DFT results

Ti3NbFe2 in P4/mmm, (110) surface, 10.4 Å film by r2SCAN meta-GGA -> vacuum work function 4.3 eV
BaV2P4O14 in P-1 by BEEF-vdW -> largest on-site spin moment 1.838 μ_B
VGe3O8 in Immm by r2SCAN meta-GGA -> largest on-site spin moment 1.006 μ_B, median photon energy hν for optical transitions 7.457 eV, ΔE_mix vs. P42/mnm GeO2 and P42/mnm VO2 1.381 meV atom⁻¹
HfZrPt12Ag2 in I4/mmm by SCAN+rVV10 -> DOS near E_F (about ±0.4 eV) 0.720 states/eV per atom
CuAl2-type Ta2Ni in I4/mcm, As substitutional on Ni (As_Ni), sublattice concentration 1/8 by r2SCAN+rVV10 -> substitutional energy -1.1 eV
V2W7 in P-3m1, (10-10) surface, 3.8 Å film by HSE06 hybrid DFT -> vacuum work function 4.2 eV
LiCN in Pnma by PBEsol+D3 -> computed minimum vertical band gap 5.723 eV
Cd3HgS2Se2 in R3m, (11-20) slab, film thickness 8.4 Å by HSE12 (remark: doubtful: it includes the strain energy of another functional's geometry) -> γ_surf 0.3 J m-2
Pb4S2SeTe in R-3m by MACE-MPA-0 (machine-learned potential) -> lowest zone-center optical phonon frequency (negative if imaginary) 29.26 cm-1
gamma-Ni2SiO4, Cu substitutional on Ni (Cu_Ni), sublattice concentration 1/8 by DFT (PBEsol) (remark: doubtful) -> computed widest DOS gap near the Fermi level E_F 0.386 eV
LiSnAs in R-3m by HSE06 hybrid DFT -> computed highest occupied to lowest unoccupied eigenvalue gap 0.044 eV
t-ZrO2, Ag substitutional on Zr (Ag_Zr), 6.25% Ag-doped by DD-r2SCANH -> computed widest DOS gap near the Fermi level E_F 3.476 eV, computed highest occupied to lowest unoccupied eigenvalue gap 1.836 eV, total spin magnetic moment of the cell 1 μ_B, largest on-site spin moment 0.288 μ_B [observed: undoped ZrO2 (tetragonal, P42/nmc): band gap = 5.8 eV]
MgMoF6 in R-3 by r2SCAN meta-GGA (remark: doubtful: the average over energy may be far from the value at the Fermi level itself, and can even change the other way) -> DOS near E_F (about ±0.4 eV) 0.504 states/eV per atom
Ta6MoC7 in C2/m, Hf substitutional on Ta (Hf_Ta) (site 1 of 3), sublattice concentration 1/18 by r2SCAN+SOC (remark: doubtful: it includes the strain energy of another functional's geometry) -> substitutional energy -0.9 eV
Lu6IrO12 in R-3 by HISS -> net magnetic moment μ 0.2 μB per atom
MgScZr2, (110) slab, ca. 9 Å thick, outermost magnesium exchanged for lithium by DFT (PBEsol) -> average nearest-neighbour interatomic distance 3.006 Å, vertical distance between the top and bottom atoms 6.915 Å, substituent–host nearest-neighbor distance in the film 3.114 Å